| compound | space group | system | experimental value | functional | remark | result |
|---|---|---|---|---|---|---|
| zinc blende cadmium telluride | F-43m, #216 | - | - | GGA-PBEsol | - | highest Gamma-point phonon wavenumber of the calculated cell 160.2 cm⁻¹ |
| GaAl<sub>7</sub> | Cmmm, #65 | Si substituting for Ga, 1 of 4 replaced | - | revPBE+D3(BJ) | doubtful: it includes the strain energy of another functional's geometry | substitutional energy 0.21 eV |
| zinc blende aluminum arsenide | - | (110)-oriented surface, 8.1 Å thin film | AlAs (F-43m): electron affinity 3.5 eV (approximate value) | HSE | - | electron affinity (EA) 3.97 eV |
| Al<sub>2</sub>BN<sub>3</sub> | Cmc2<sub>1</sub>, #36 | (100)-oriented surface, 8.9 Å thin film | - | PBE0@PBE | - | ionization potential 6.14 eV |
| theta-alumina | - | neutral vacancy on the O sublattice (site 3 of 3), supercell of 30 atoms | undoped Al2O3 (θ, C2/m): band gap 7.4 eV | GGA-PBE | - | calculated width of the largest electronic gap close to E<sub>F</sub> 3.571 eV; calculated gap between the highest occupied and lowest unoccupied levels 3.571 eV |
| AsPTe<sub>3</sub> | C2/m, #12 | isolated sheet, 3L | - | PBE+D3(BJ) | - | ionization potential 4.43 eV |
| Bi<sub>2</sub>Se<sub>2</sub>S | P2/m, #10 | - | - | PBE+D3(BJ) | - | crystallographic density D<sub>x</sub> 7.374 g/cc; mean NN distance 2.827 Å; cell length a 7.099 Å; lattice parameter b 4.103 Å; c-axis length 9.677 Å; conventional-cell β 103.8 ° |
| SiGe | P6<sub>3</sub>mc, #186 | - | - | GGA-PBEsol | - | formation energy per atom 0.02 eV/atom |
| Hf<sub>3</sub>WO<sub>8</sub> | P1, #1 | - | - | SevenNet-0 (machine-learned potential) | - | Voigt–Reuss–Hill shear modulus 66.40 GPa; Hill-averaged Young's modulus 174.3 GPa; highest Gamma-point phonon wavenumber of the calculated cell 639.4 cm⁻¹; Poisson's ratio (Hill) 0.313; longitudinal acoustic velocity (polycrystalline average) 4.931 km/s; polycrystalline transverse sound velocity 2.573 km/s |
| LiPt | P-6m2, #187 | (11-20)-oriented surface, 4.1 Å thin film | - | GGA-PBE | - | N(E) within ~0.2 eV of E<sub>F</sub> 0.893 states/eV per atom |
| w-boron nitride | - | neutral vacancy on the N sublattice, supercell of 36 atoms | - | GGA-PBEsol | - | maximum local spin moment 0.120 μ_B |
| InGaNAs | R3m | (11-20) surface, 5.6 Å film | - | r²SCAN | doubtful: it includes the strain energy of another functional's geometry | γ<sub>surf</sub> 0.24 J m-2 |
| CoNiSi<sub>4</sub> | P-1, #2 | neutral Ni-on-Si antisite (next to 1 Co and 3 Ni), supercell of 36 atoms | - | r²SCAN | - | N(E) within ~0.4 eV of E<sub>F</sub> 0.294 states/eV per atom |
| sodium cuprate(III) | C2/m, #12 | - | - | GW (G₀W₀@PBE) | - | calculated bandgap 2.09 eV |
| CaZn2Si2 | Imm2 | neutral Si vacancy (4-fold site), 25-atom cell | - | DFT-LDA | - | N(E) within ~0.4 eV of E<sub>F</sub> 0.274 states/eV per atom |
| NbMoS4 | Cm | - | - | PBE+D3(BJ) | - | atomic volume 17.7 Å^3/atom |
| CdZnSiO<sub>4</sub> | I2<sub>1</sub>2<sub>1</sub>2<sub>1</sub>, #24 | Sb substituting for Si, 1 of 4 replaced | - | GGA-PBEsol | doubtful | substitutional energy 5.63 eV |
| Ba<sub>2</sub>ZrHfO<sub>6</sub> | P4/mmm, #123 | neutral vacancy on the O sublattice (next to 2 Zr), pure-element reservoirs, 30-atom supercell | - | rev-vdW-DF2 | doubtful: it includes the strain energy of another functional's geometry | E<sub>form</sub> 6.97 eV |
| stannite copper cobalt tin sulfide | - | - | - | r²SCAN | - | maximum local spin moment 2.248 μ_B |
| Ge2Sb2Te5 | Cm | neutral Sb-on-Ge antisite (site 1 of 2), 36-atom cell, from the pure elements | - | GGA-PBEsol | doubtful: it includes the strain energy of another functional's geometry | E<sub>form</sub> -0.08 eV |
| Ni<sub>2</sub>AsI | P-6m2, #187 | - | - | DFT-LDA | - | N(E) within ~0.2 eV of E<sub>F</sub> 0.583 states/eV per atom; Fermi-surface average of v<sub>F</sub> 4.195 10⁵ m/s; Voigt–Reuss–Hill shear modulus 22.22 GPa; Hill-averaged Young's modulus 62.33 GPa; elastic stiffness coefficient c<sub>11</sub> 161.3 GPa; elastic stiffness coefficient c<sub>12</sub> 107.8 GPa |
| SrCaTi<sub>2</sub>O<sub>6</sub> | I-42m, #121 | (100)-oriented surface, 10.9 Å thin film | - | r²SCAN | - | ionization potential 6.50 eV |
| Cu<sub>3</sub>AgCl<sub>4</sub> | P-43m, #215 | - | - | GGA-PBE | - | crystallographic density D<sub>x</sub> 4.213 g/cc; mean NN distance 2.391 Å; cell length a 5.578 Å; Cu–neighbour distance averaged over the 4 closest atoms 2.363 Å; Ag–neighbour distance averaged over the 4 closest atoms 2.589 Å |
| Ga<sub>2</sub>AlNP<sub>2</sub> | Imm2, #44 | (100)-oriented surface, 7.3 Å thin film | - | r²SCAN | doubtful: it includes the strain energy of another functional's geometry | γ<sub>surf</sub> 0.93 J m-2 |